Relaxed structures from a DFT study of Ta on Fe's site at the 1/2⟨111⟩ edge dislocation in Fe (Im-3m)

They can include metastable forms and reference structures, such as a clean host or a free molecule. Learned potentials proposed many of the starting structures, and made any amorphous part.

The defect in the dipole's cell (Fe413Ta, net moment 940.6 μB), relaxed in RPBE with the first 238 atoms held:
414
Lattice="28.8571 0 0 0.4601 24.302 -2.3368 0 0 7.0104" pbc="T T T"
Fe 0.606 15.337 -1.153
Fe 3.03 15.437 -1.166
Fe 10.342 15.411 -1.198
Fe 5.468 15.49 -1.177
Fe 7.91 15.481 -1.188
Fe 2.925 19.487 -1.174
Fe 5.448 19.534 -1.18
Fe 7.968 19.529 -1.183
Fe 2.821 23.474 -1.182
Fe 5.424 23.541 -1.181
Fe 8.023 23.536 -1.177
Fe 10.628 23.46 -1.176
Fe 2.915 5.142 -0.064
Fe 28.783 9.1 -0.054
Fe 2.311 9.251 -0.061
Fe 0.549 1.071 -0.01
Fe 11.109 1.099 -0.01
Fe 3.186 1.189 -0.013
Fe 5.828 1.248 -0.012
Fe 8.47 1.211 -0.008
Fe 16.495 4.833 -0.001
Fe 19.018 4.776 -0.006
Fe 21.538 4.771 -0.01
Fe 24.061 4.819 -0.016
Fe 13.961 4.927 0.011
Fe 26.592 4.905 -0.027
Fe 0.289 5.014 -0.045
Fe 11.392 5.044 0.03
Fe 5.758 5.228 -0.026
Fe 8.711 5.183 0.043
Fe 19.075 8.824 -0.002
Fe 21.517 8.815 -0.012
Fe 16.642 8.893 0.009
Fe 23.954 8.869 -0.023
Fe 14.227 9.005 0.023
Fe 26.378 8.969 -0.037
Fe 11.831 9.144 0.037
Fe 9.452 9.302 0.034
Fe 4.689 9.391 -0.038
Fe 7.072 9.419 0.002
Fe 28.705 13.234 0.001
Fe 11.911 13.28 -0.021
Fe 2.25 13.361 -0.005
Fe 4.665 13.447 -0.009
Fe 9.506 13.398 -0.017
Fe 7.088 13.461 -0.014
Fe 2.163 17.444 0.007
Fe 4.634 17.507 -0.006
Fe 7.11 17.518 -0.016
Fe 9.582 17.476 -0.026
Fe 2.012 21.458 -0.012
Fe 4.582 21.529 -0.014
Fe 7.143 21.545 -0.011
Fe 9.708 21.5 -0.01
Fe 3.989 7.301 1.024
Fe 23.175 6.814 1.149
Fe 25.643 6.891 1.134
Fe 28.095 6.998 1.107
Fe 1.65 7.131 1.064
Fe 27.935 11.119 1.145
Fe 1.472 11.263 1.141
Fe 3.871 11.389 1.146
Fe 8.722 15.464 1.146
Fe 25.834 2.881 1.157
Fe 12.964 2.98 1.162
Fe 28.434 2.996 1.153
Fe 2.218 3.128 1.152
Fe 10.323 3.118 1.163
Fe 4.911 3.227 1.159
Fe 7.631 3.224 1.157
Fe 18.226 6.809 1.169
Fe 20.7 6.785 1.16
Fe 15.76 6.883 1.184
Fe 13.311 6.99 1.209
Fe 6.277 7.383 1.156
Fe 13.477 11.117 1.171
Fe 11.085 11.263 1.173
Fe 6.279 11.443 1.156
Fe 8.687 11.389 1.167
Fe 1.412 15.374 1.179
Fe 3.842 15.461 1.167
Fe 6.282 15.494 1.156
Fe 3.766 19.508 1.161
Fe 6.288 19.538 1.156
Fe 8.808 19.515 1.152
Fe 1.079 23.402 1.155
Fe 3.69 23.502 1.155
Fe 6.29 23.548 1.157
Fe 8.89 23.518 1.16
Fe 10.902 7.126 1.251
Fe 8.564 7.299 1.29
Fe 27.654 0.986 2.328
Fe 1.427 1.114 2.326
Fe 11.988 1.054 2.325
Fe 4.066 1.218 2.324
Fe 6.708 1.246 2.328
Fe 9.35 1.18 2.329
Fe 17.337 4.809 2.334
Fe 19.858 4.768 2.329
Fe 22.378 4.782 2.325
Fe 24.903 4.844 2.318
Fe 14.808 4.893 2.343
Fe 27.439 4.939 2.305
Fe 1.152 5.053 2.284
Fe 3.833 5.187 2.271
Fe 6.786 5.226 2.34
Fe 19.888 8.814 2.332
Fe 22.33 8.826 2.321
Fe 17.452 8.864 2.342
Fe 24.764 8.898 2.31
Fe 27.182 9.01 2.294
Fe 0.723 9.148 2.278
Fe 3.103 9.303 2.28
Fe 5.483 9.419 2.311
Fe 0.647 13.279 2.336
Fe 3.054 13.396 2.331
Fe 7.895 13.448 2.322
Fe 10.309 13.363 2.319
Fe 5.472 13.461 2.327
Fe 2.986 17.47 2.34
Fe 5.46 17.516 2.328
Fe 7.935 17.51 2.319
Fe 10.404 17.451 2.306
Fe 2.87 21.486 2.324
Fe 5.436 21.541 2.324
Fe 7.997 21.536 2.327
Fe 10.565 21.472 2.327
Fe 12.255 5.003 2.36
Fe 9.629 5.136 2.378
Fe 15.03 8.964 2.354
Fe 12.627 9.095 2.37
Fe 10.243 9.249 2.376
Fe 7.866 9.39 2.351
Fe 28.905 7.039 3.431
Fe 2.44 7.182 3.382
Fe 4.756 7.35 3.377
Fe 13.833 2.939 3.498
Fe 26.697 2.917 3.492
Fe 0.451 3.039 3.488
Fe 11.209 3.071 3.5
Fe 3.111 3.171 3.49
Fe 5.817 3.244 3.495
Fe 8.532 3.199 3.496
Fe 19.05 6.795 3.502
Fe 21.525 6.789 3.493
Fe 23.999 6.835 3.481
Fe 16.581 6.854 3.515
Fe 26.463 6.924 3.462
Fe 14.125 6.951 3.536
Fe 26.337 11.027 3.485
Fe 14.275 11.069 3.506
Fe 11.882 11.214 3.51
Fe 28.733 11.167 3.479
Fe 2.27 11.309 3.478
Fe 4.673 11.418 3.485
Fe 7.082 11.437 3.497
Fe 9.487 11.352 3.507
Fe 2.22 15.408 3.512
Fe 9.533 15.44 3.479
Fe 4.654 15.479 3.5
Fe 7.096 15.491 3.49
Fe 2.083 19.462 3.503
Fe 4.607 19.524 3.496
Fe 7.127 19.537 3.492
Fe 9.649 19.496 3.487
Fe 1.951 23.44 3.492
Fe 4.557 23.525 3.493
Fe 7.157 23.547 3.496
Fe 9.758 23.492 3.498
Fe 11.698 7.077 3.571
Fe 9.333 7.237 3.621
Fe 7.034 7.377 3.561
Fe 28.29 4.976 4.635
Fe 2.024 5.096 4.615
Fe 4.773 5.219 4.62
Fe 25.572 8.932 4.641
Fe 27.984 9.053 4.625
Fe 1.518 9.198 4.612
Fe 3.895 9.351 4.624
Fe 28.53 1.028 4.664
Fe 10.23 1.141 4.664
Fe 2.307 1.154 4.661
Fe 4.947 1.239 4.66
Fe 7.589 1.234 4.666
Fe 18.177 4.79 4.668
Fe 20.698 4.767 4.664
Fe 23.219 4.798 4.66
Fe 15.652 4.861 4.676
Fe 25.747 4.873 4.651
Fe 13.11 4.964 4.69
Fe 10.52 5.088 4.71
Fe 7.771 5.216 4.704
Fe 18.263 8.841 4.675
Fe 20.703 8.811 4.664
Fe 23.143 8.844 4.654
Fe 15.835 8.926 4.686
Fe 13.426 9.048 4.701
Fe 11.036 9.196 4.713
Fe 6.278 9.429 4.661
Fe 8.66 9.35 4.698
Fe 1.448 13.322 4.671
Fe 11.11 13.323 4.654
Fe 3.859 13.425 4.666
Fe 8.701 13.426 4.658
Fe 6.28 13.466 4.662
Fe 1.342 17.415 4.688
Fe 3.81 17.491 4.672
Fe 6.285 17.52 4.662
Fe 8.759 17.496 4.652
Fe 1.152 21.425 4.664
Fe 3.726 21.51 4.661
Fe 6.29 21.546 4.662
Fe 8.852 21.521 4.665
Fe 3.219 7.24 5.703
Fe 12.089 3.024 5.836
Fe 27.563 2.955 5.827
Fe 1.332 3.083 5.825
Fe 4.009 3.205 5.829
Fe 6.725 3.243 5.831
Fe 9.43 3.163 5.835
Fe 17.403 6.829 5.847
Fe 19.875 6.787 5.836
Fe 22.351 6.799 5.826
Fe 24.822 6.861 5.813
Fe 27.28 6.96 5.791
Fe 0.853 7.084 5.754
Fe 5.519 7.377 5.761
Fe 27.137 11.072 5.82
Fe 0.674 11.216 5.814
Fe 12.679 11.165 5.846
Fe 10.287 11.309 5.845
Fe 3.07 11.352 5.816
Fe 5.476 11.437 5.826
Fe 7.885 11.418 5.837
Fe 14.941 6.915 5.864
Fe 12.502 7.032 5.894
Fe 10.112 7.178 5.942
Fe 7.797 7.349 5.946
Fe 19.903 14.857 -1.184
Fe 17.525 14.992 -1.217
Fe 15.15 15.16 -1.224
Fe 12.756 15.3 -1.211
Fe 18.256 19.118 -1.241
Fe 15.582 19.263 -1.219
Fe 0.398 19.401 -1.162
Fe 13.021 19.378 -1.201
Fe 10.489 19.472 -1.189
Fe 18.513 23.101 -1.174
Fe 21.164 23.051 -1.18
Fe 23.806 23.12 -1.178
Fe 15.875 23.208 -1.178
Fe 26.443 23.24 -1.181
Fe 13.246 23.341 -1.176
Fe 29.066 23.364 -1.181
Fe 22.298 14.907 -1.148
Fe 24.67 15.064 -1.129
Fe 27.057 15.209 -1.137
Fe 21.353 19.048 -1.11
Fe 24.111 19.175 -1.124
Fe 26.709 19.294 -1.143
Fe 19.178 16.93 -0.119
Fe 16.87 17.127 -0.115
Fe 14.479 17.273 -0.071
Fe 16.36 0.844 -0.013
Fe 18.965 0.77 -0.013
Fe 21.563 0.764 -0.011
Fe 24.168 0.835 -0.01
Fe 26.782 0.946 -0.009
Fe 13.741 0.965 -0.013
Fe 19.097 12.869 -0.01
Fe 21.512 12.854 -0.008
Fe 16.694 12.988 -0.021
Fe 23.918 12.954 0.004
Fe 14.304 13.139 -0.024
Fe 26.311 13.094 0.006
Fe 28.562 17.346 0.029
Fe 12.041 17.389 -0.043
Fe 20.275 21.036 -0.012
Fe 17.555 21.137 -0.013
Fe 22.999 21.102 -0.009
Fe 25.671 21.232 -0.004
Fe 14.892 21.283 -0.015
Fe 12.285 21.406 -0.013
Fe 28.286 21.353 -0.006
Fe 21.452 16.905 0.079
Fe 23.751 17.081 0.108
Fe 26.128 17.226 0.062
Fe 18.317 14.937 1.126
Fe 15.946 15.11 1.112
Fe 13.556 15.256 1.121
Fe 11.149 15.378 1.135
Fe 19.168 19.062 1.079
Fe 16.451 19.218 1.11
Fe 13.871 19.341 1.13
Fe 11.331 19.444 1.144
Fe 18.134 2.785 1.157
Fe 20.696 2.759 1.159
Fe 23.261 2.798 1.158
Fe 15.561 2.865 1.159
Fe 20.705 10.833 1.16
Fe 18.282 10.872 1.166
Fe 23.128 10.878 1.155
Fe 15.873 10.979 1.168
Fe 25.537 10.985 1.151
Fe 20.711 14.849 1.16
Fe 23.091 14.956 1.197
Fe 25.465 15.114 1.208
Fe 27.857 15.254 1.195
Fe 22.281 19.089 1.219
Fe 24.988 19.218 1.206
Fe 27.561 19.331 1.186
Fe 1.241 19.432 1.17
Fe 19.403 23.062 1.155
Fe 22.053 23.079 1.151
Fe 16.759 23.161 1.156
Fe 24.69 23.16 1.156
Fe 14.122 23.297 1.161
Fe 27.318 23.281 1.156
Fe 11.498 23.424 1.161
Fe 19.939 16.849 2.246
Fe 17.657 17.077 2.21
Fe 17.226 0.82 2.328
Fe 19.831 0.755 2.325
Fe 22.435 0.79 2.322
Fe 14.614 0.923 2.324
Fe 25.038 0.87 2.327
Fe 17.494 12.944 2.318
Fe 19.902 12.852 2.327
Fe 22.314 12.882 2.334
Fe 24.715 13 2.343
Fe 15.101 13.09 2.312
Fe 27.108 13.141 2.342
Fe 12.709 13.235 2.315
Fe 15.285 17.229 2.253
Fe 12.857 17.354 2.286
Fe 18.458 21.097 2.321
Fe 21.22 21.093 2.302
Fe 23.901 21.145 2.33
Fe 15.774 21.236 2.321
Fe 26.547 21.274 2.334
Fe 13.151 21.367 2.323
Fe 29.15 21.39 2.329
Fe 22.212 16.954 2.448
Fe 24.536 17.135 2.429
Fe 26.935 17.268 2.386
Fe 0.523 17.381 2.357
Fe 16.738 15.054 3.448
Fe 17.33 19.171 3.444
Fe 16.42 2.834 3.496
Fe 18.989 2.769 3.494
Fe 21.551 2.767 3.496
Fe 24.117 2.822 3.495
Fe 21.514 10.84 3.495
Fe 16.675 10.939 3.504
Fe 19.089 10.851 3.501
Fe 23.932 10.91 3.49
Fe 19.111 14.889 3.476
Fe 21.503 14.869 3.511
Fe 23.878 15.012 3.543
Fe 14.355 15.21 3.453
Fe 26.259 15.163 3.542
Fe 11.954 15.341 3.467
Fe 28.658 15.297 3.526
Ta 20.246 19.049 3.486
Fe 14.719 19.303 3.461
Fe 25.856 19.257 3.537
Fe 12.173 19.413 3.478
Fe 28.411 19.366 3.517
Fe 17.638 23.121 3.491
Fe 20.283 23.055 3.492
Fe 22.928 23.089 3.497
Fe 25.566 23.199 3.494
Fe 14.999 23.252 3.496
Fe 28.193 23.323 3.493
Fe 12.371 23.384 3.498
Fe 23.218 19.131 3.552
Fe 18.411 16.987 4.54
Fe 15.897 13.039 4.65
Fe 16.078 17.181 4.575
Fe 13.669 17.314 4.614
Fe 11.222 17.421 4.637
Fe 18.099 0.784 4.661
Fe 20.698 0.759 4.662
Fe 23.299 0.806 4.663
Fe 15.488 0.881 4.661
Fe 25.909 0.907 4.665
Fe 12.864 1.01 4.662
Fe 20.706 12.848 4.666
Fe 18.295 12.904 4.659
Fe 23.116 12.915 4.675
Fe 25.513 13.046 4.68
Fe 13.507 13.187 4.65
Fe 27.906 13.188 4.677
Fe 20.693 16.846 4.711
Fe 27.747 17.308 4.712
Fe 19.332 21.108 4.686
Fe 22.093 21.073 4.666
Fe 16.657 21.189 4.661
Fe 24.786 21.187 4.67
Fe 14.02 21.327 4.659
Fe 27.418 21.313 4.67
Fe 11.424 21.442 4.662
Fe 22.971 17.028 4.789
Fe 25.327 17.182 4.75
Fe 17.278 2.805 5.83
Fe 19.843 2.761 5.832
Fe 22.405 2.778 5.833
Fe 24.975 2.85 5.831
Fe 14.699 2.9 5.834
Fe 19.897 10.837 5.835
Fe 17.477 10.902 5.84
Fe 22.322 10.854 5.829
Fe 24.736 10.945 5.826
Fe 15.073 11.023 5.843

The defect in the dipole's cell (Fe413Ta, net moment 940.7 μB), relaxed in RPBE with the first 236 atoms held:
414
Lattice="28.8571 0 0 0.4601 24.302 -2.3368 0 0 7.0104" pbc="T T T"
Fe 0.606 15.337 -1.153
Fe 3.03 15.437 -1.166
Fe 5.468 15.49 -1.177
Fe 7.91 15.481 -1.188
Fe 0.394 19.401 -1.163
Fe 2.925 19.487 -1.174
Fe 5.448 19.534 -1.18
Fe 7.968 19.529 -1.183
Fe 29.063 23.362 -1.181
Fe 2.821 23.474 -1.182
Fe 5.424 23.541 -1.181
Fe 8.023 23.536 -1.177
Fe 2.915 5.142 -0.064
Fe 28.783 9.1 -0.054
Fe 2.311 9.251 -0.061
Fe 26.78 0.944 -0.008
Fe 0.549 1.071 -0.01
Fe 11.109 1.099 -0.01
Fe 3.186 1.189 -0.013
Fe 5.828 1.248 -0.012
Fe 8.47 1.211 -0.008
Fe 16.495 4.833 -0.001
Fe 19.018 4.776 -0.006
Fe 21.538 4.771 -0.01
Fe 24.061 4.819 -0.016
Fe 13.961 4.927 0.011
Fe 26.592 4.905 -0.027
Fe 0.289 5.014 -0.045
Fe 11.392 5.044 0.03
Fe 5.758 5.228 -0.026
Fe 8.711 5.183 0.043
Fe 19.075 8.824 -0.002
Fe 21.517 8.815 -0.012
Fe 16.642 8.893 0.009
Fe 23.954 8.869 -0.023
Fe 14.227 9.005 0.023
Fe 26.378 8.969 -0.037
Fe 11.831 9.144 0.037
Fe 9.452 9.302 0.034
Fe 4.689 9.391 -0.038
Fe 7.072 9.419 0.002
Fe 28.705 13.234 0.001
Fe 2.25 13.361 -0.005
Fe 4.665 13.447 -0.009
Fe 9.506 13.398 -0.017
Fe 7.088 13.461 -0.014
Fe 2.163 17.444 0.007
Fe 4.634 17.507 -0.006
Fe 7.11 17.518 -0.016
Fe 2.012 21.458 -0.012
Fe 4.582 21.529 -0.014
Fe 7.143 21.545 -0.011
Fe 3.989 7.301 1.024
Fe 23.175 6.814 1.149
Fe 25.643 6.891 1.134
Fe 28.095 6.998 1.107
Fe 1.65 7.131 1.064
Fe 27.935 11.119 1.145
Fe 1.472 11.263 1.141
Fe 3.871 11.389 1.146
Fe 8.722 15.464 1.146
Fe 25.834 2.881 1.157
Fe 12.964 2.98 1.162
Fe 28.434 2.996 1.153
Fe 2.218 3.128 1.152
Fe 10.323 3.118 1.163
Fe 4.911 3.227 1.159
Fe 7.631 3.224 1.157
Fe 18.226 6.809 1.169
Fe 20.7 6.785 1.16
Fe 15.76 6.883 1.184
Fe 13.311 6.99 1.209
Fe 6.277 7.383 1.156
Fe 25.536 10.984 1.151
Fe 11.085 11.263 1.173
Fe 6.279 11.443 1.156
Fe 8.687 11.389 1.167
Fe 1.412 15.374 1.179
Fe 3.842 15.461 1.167
Fe 6.282 15.494 1.156
Fe 1.239 19.433 1.169
Fe 3.766 19.508 1.161
Fe 6.288 19.538 1.156
Fe 8.808 19.515 1.152
Fe 1.079 23.402 1.155
Fe 3.69 23.502 1.155
Fe 6.29 23.548 1.157
Fe 8.89 23.518 1.16
Fe 10.902 7.126 1.251
Fe 8.564 7.299 1.29
Fe 27.654 0.986 2.328
Fe 1.427 1.114 2.326
Fe 4.066 1.218 2.324
Fe 6.708 1.246 2.328
Fe 9.35 1.18 2.329
Fe 17.337 4.809 2.334
Fe 19.858 4.768 2.329
Fe 22.378 4.782 2.325
Fe 24.903 4.844 2.318
Fe 14.808 4.893 2.343
Fe 27.439 4.939 2.305
Fe 1.152 5.053 2.284
Fe 3.833 5.187 2.271
Fe 6.786 5.226 2.34
Fe 19.888 8.814 2.332
Fe 22.33 8.826 2.321
Fe 17.452 8.864 2.342
Fe 24.764 8.898 2.31
Fe 27.182 9.01 2.294
Fe 0.723 9.148 2.278
Fe 3.103 9.303 2.28
Fe 5.483 9.419 2.311
Fe 0.647 13.279 2.336
Fe 3.054 13.396 2.331
Fe 7.895 13.448 2.322
Fe 10.309 13.363 2.319
Fe 5.472 13.461 2.327
Fe 2.986 17.47 2.34
Fe 5.46 17.516 2.328
Fe 7.935 17.51 2.319
Fe 29.146 21.389 2.329
Fe 2.87 21.486 2.324
Fe 5.436 21.541 2.324
Fe 7.997 21.536 2.327
Fe 12.255 5.003 2.36
Fe 9.629 5.136 2.378
Fe 15.03 8.964 2.354
Fe 12.627 9.095 2.37
Fe 10.243 9.249 2.376
Fe 7.866 9.39 2.351
Fe 0.522 17.382 2.358
Fe 28.905 7.039 3.431
Fe 2.44 7.182 3.382
Fe 4.756 7.35 3.377
Fe 26.697 2.917 3.492
Fe 0.451 3.039 3.488
Fe 11.209 3.071 3.5
Fe 3.111 3.171 3.49
Fe 5.817 3.244 3.495
Fe 8.532 3.199 3.496
Fe 19.05 6.795 3.502
Fe 21.525 6.789 3.493
Fe 23.999 6.835 3.481
Fe 16.581 6.854 3.515
Fe 26.463 6.924 3.462
Fe 14.125 6.951 3.536
Fe 26.337 11.027 3.485
Fe 11.882 11.214 3.51
Fe 28.733 11.167 3.479
Fe 2.27 11.309 3.478
Fe 4.673 11.418 3.485
Fe 7.082 11.437 3.497
Fe 9.487 11.352 3.507
Fe 28.659 15.296 3.527
Fe 2.22 15.408 3.512
Fe 9.533 15.44 3.479
Fe 4.654 15.479 3.5
Fe 7.096 15.491 3.49
Fe 2.083 19.462 3.503
Fe 4.607 19.524 3.496
Fe 7.127 19.537 3.492
Fe 1.951 23.44 3.492
Fe 4.557 23.525 3.493
Fe 7.157 23.547 3.496
Fe 9.758 23.492 3.498
Fe 11.698 7.077 3.571
Fe 9.333 7.237 3.621
Fe 7.034 7.377 3.561
Fe 28.29 4.976 4.635
Fe 2.024 5.096 4.615
Fe 4.773 5.219 4.62
Fe 25.572 8.932 4.641
Fe 27.984 9.053 4.625
Fe 1.518 9.198 4.612
Fe 3.895 9.351 4.624
Fe 28.53 1.028 4.664
Fe 10.23 1.141 4.664
Fe 2.307 1.154 4.661
Fe 4.947 1.239 4.66
Fe 7.589 1.234 4.666
Fe 18.177 4.79 4.668
Fe 20.698 4.767 4.664
Fe 23.219 4.798 4.66
Fe 15.652 4.861 4.676
Fe 25.747 4.873 4.651
Fe 13.11 4.964 4.69
Fe 10.52 5.088 4.71
Fe 7.771 5.216 4.704
Fe 18.263 8.841 4.675
Fe 20.703 8.811 4.664
Fe 23.143 8.844 4.654
Fe 15.835 8.926 4.686
Fe 13.426 9.048 4.701
Fe 11.036 9.196 4.713
Fe 6.278 9.429 4.661
Fe 8.66 9.35 4.698
Fe 27.906 13.187 4.677
Fe 1.448 13.322 4.671
Fe 11.11 13.323 4.654
Fe 3.859 13.425 4.666
Fe 8.701 13.426 4.658
Fe 6.28 13.466 4.662
Fe 1.342 17.415 4.688
Fe 3.81 17.491 4.672
Fe 6.285 17.52 4.662
Fe 8.759 17.496 4.652
Fe 1.152 21.425 4.664
Fe 3.726 21.51 4.661
Fe 6.29 21.546 4.662
Fe 8.852 21.521 4.665
Fe 3.219 7.24 5.703
Fe 24.974 2.848 5.832
Fe 12.089 3.024 5.836
Fe 27.563 2.955 5.827
Fe 1.332 3.083 5.825
Fe 4.009 3.205 5.829
Fe 6.725 3.243 5.831
Fe 9.43 3.163 5.835
Fe 17.403 6.829 5.847
Fe 19.875 6.787 5.836
Fe 22.351 6.799 5.826
Fe 24.822 6.861 5.813
Fe 27.28 6.96 5.791
Fe 0.853 7.084 5.754
Fe 5.519 7.377 5.761
Fe 27.137 11.072 5.82
Fe 0.674 11.216 5.814
Fe 12.679 11.165 5.846
Fe 10.287 11.309 5.845
Fe 3.07 11.352 5.816
Fe 5.476 11.437 5.826
Fe 7.885 11.418 5.837
Fe 14.941 6.915 5.864
Fe 12.502 7.032 5.894
Fe 10.112 7.178 5.942
Fe 7.797 7.349 5.946
Fe 18.275 19.09 -1.27
Fe 19.91 14.852 -1.184
Fe 17.518 14.974 -1.215
Fe 15.145 15.155 -1.222
Fe 12.752 15.299 -1.211
Fe 10.34 15.412 -1.198
Fe 15.594 19.256 -1.222
Fe 13.025 19.378 -1.202
Fe 10.49 19.474 -1.189
Fe 18.531 23.083 -1.184
Fe 21.183 23.074 -1.189
Fe 23.818 23.129 -1.18
Fe 15.888 23.199 -1.181
Fe 26.446 23.241 -1.179
Fe 13.251 23.339 -1.176
Fe 10.629 23.46 -1.175
Fe 22.292 14.924 -1.14
Fe 24.666 15.069 -1.124
Fe 27.054 15.21 -1.136
Fe 21.367 19.077 -1.127
Fe 24.121 19.18 -1.122
Fe 26.711 19.294 -1.143
Fe 19.152 16.868 -0.124
Fe 16.862 17.122 -0.119
Fe 14.475 17.271 -0.074
Fe 16.36 0.849 -0.01
Fe 18.969 0.766 -0.015
Fe 21.572 0.778 -0.018
Fe 24.171 0.839 -0.01
Fe 13.743 0.963 -0.013
Fe 19.098 12.866 -0.009
Fe 21.511 12.865 -0.002
Fe 16.692 12.98 -0.019
Fe 23.915 12.962 0.008
Fe 14.301 13.134 -0.023
Fe 26.309 13.095 0.008
Fe 11.909 13.28 -0.021
Fe 28.56 17.345 0.029
Fe 12.038 17.39 -0.044
Fe 9.58 17.476 -0.027
Fe 17.579 21.128 -0.018
Fe 20.34 21.097 -0.036
Fe 23.024 21.116 -0.006
Fe 25.677 21.234 0
Fe 14.906 21.277 -0.016
Fe 12.291 21.405 -0.012
Fe 28.287 21.353 -0.005
Fe 9.709 21.501 -0.009
Fe 21.423 16.933 0.099
Fe 23.738 17.09 0.11
Fe 26.122 17.227 0.062
Fe 18.312 14.918 1.133
Fe 15.938 15.098 1.111
Fe 13.552 15.254 1.121
Fe 11.146 15.378 1.134
Ta 19.321 19.064 1.127
Fe 16.46 19.209 1.109
Fe 13.871 19.34 1.129
Fe 11.33 19.446 1.145
Fe 18.136 2.784 1.156
Fe 20.698 2.762 1.158
Fe 23.261 2.799 1.159
Fe 15.562 2.864 1.159
Fe 20.707 10.835 1.161
Fe 18.283 10.869 1.167
Fe 23.128 10.882 1.157
Fe 15.872 10.975 1.17
Fe 13.475 11.115 1.173
Fe 20.702 14.86 1.169
Fe 23.08 14.972 1.206
Fe 25.458 15.117 1.211
Fe 27.854 15.254 1.196
Fe 22.324 19.101 1.219
Fe 24.996 19.219 1.209
Fe 27.563 19.33 1.187
Fe 19.413 23.067 1.152
Fe 22.057 23.073 1.159
Fe 16.768 23.154 1.153
Fe 24.694 23.163 1.158
Fe 14.128 23.293 1.159
Fe 27.32 23.282 1.158
Fe 11.502 23.423 1.162
Fe 17.619 17.027 2.204
Fe 15.272 17.223 2.25
Fe 17.235 0.808 2.322
Fe 19.835 0.762 2.323
Fe 22.434 0.786 2.325
Fe 14.619 0.919 2.323
Fe 25.04 0.871 2.328
Fe 11.989 1.054 2.325
Fe 17.492 12.934 2.321
Fe 19.902 12.852 2.329
Fe 22.313 12.89 2.339
Fe 24.713 13.004 2.346
Fe 15.097 13.082 2.314
Fe 27.107 13.142 2.342
Fe 12.707 13.233 2.315
Fe 19.914 16.86 2.332
Fe 12.853 17.353 2.285
Fe 10.401 17.452 2.306
Fe 18.455 21.131 2.348
Fe 21.209 21.063 2.329
Fe 15.787 21.228 2.323
Fe 23.91 21.151 2.336
Fe 26.551 21.274 2.336
Fe 13.158 21.366 2.324
Fe 10.566 21.474 2.327
Fe 24.526 17.138 2.43
Fe 26.932 17.268 2.386
Fe 22.189 16.983 2.457
Fe 17.375 19.154 3.432
Fe 16.422 2.831 3.493
Fe 18.99 2.77 3.493
Fe 21.552 2.767 3.495
Fe 24.118 2.823 3.495
Fe 13.835 2.938 3.498
Fe 19.09 10.848 3.501
Fe 21.515 10.841 3.496
Fe 16.674 10.933 3.506
Fe 23.932 10.912 3.492
Fe 14.273 11.066 3.508
Fe 19.103 14.877 3.483
Fe 21.497 14.884 3.522
Fe 16.726 15.033 3.455
Fe 23.872 15.02 3.548
Fe 14.348 15.205 3.454
Fe 26.256 15.164 3.544
Fe 11.95 15.341 3.467
Fe 14.731 19.301 3.46
Fe 25.855 19.257 3.539
Fe 12.177 19.413 3.478
Fe 28.409 19.365 3.517
Fe 9.648 19.497 3.487
Fe 17.642 23.129 3.498
Fe 20.294 23.055 3.49
Fe 22.935 23.096 3.495
Fe 15.005 23.248 3.496
Fe 25.57 23.202 3.494
Fe 28.194 23.323 3.493
Fe 12.375 23.383 3.499
Fe 20.401 19.054 3.554
Fe 23.228 19.138 3.558
Fe 18.393 16.968 4.538
Fe 16.07 17.171 4.569
Fe 13.666 17.313 4.612
Fe 11.221 17.423 4.636
Fe 18.102 0.787 4.658
Fe 20.701 0.759 4.66
Fe 23.302 0.81 4.663
Fe 15.492 0.878 4.66
Fe 25.911 0.908 4.665
Fe 12.867 1.008 4.661
Fe 20.708 12.847 4.667
Fe 18.294 12.893 4.663
Fe 23.116 12.922 4.679
Fe 15.893 13.028 4.653
Fe 25.512 13.049 4.682
Fe 13.504 13.185 4.651
Fe 20.672 16.896 4.72
Fe 27.744 17.307 4.712
Fe 19.391 21.057 4.663
Fe 22.117 21.084 4.665
Fe 16.681 21.174 4.659
Fe 24.798 21.193 4.673
Fe 14.028 21.323 4.66
Fe 27.421 21.314 4.671
Fe 11.427 21.442 4.663
Fe 22.962 17.033 4.797
Fe 25.321 17.183 4.751
Fe 17.279 2.805 5.83
Fe 19.844 2.761 5.83
Fe 22.406 2.781 5.831
Fe 14.7 2.899 5.833
Fe 19.898 10.836 5.837
Fe 17.477 10.897 5.842
Fe 22.323 10.857 5.831
Fe 24.735 10.948 5.827
Fe 15.072 11.019 5.844
